First-principles data

TiOCl [Pmmn]
functional: BEEF-vdW
E_form: -2.4 eV atom⁻¹
lab value: formation enthalpy -180 kcal/mol (298 K)